Calculated properties

compound; symmetry; case; functional; remark; substitution energy E_sub [eV]
Sr₂NBr; R3̄m; point defect O_N, 1-in-7 replacement; PBEsol+D3(BJ); doubtful: it includes the strain energy of another functional's geometry; -2.97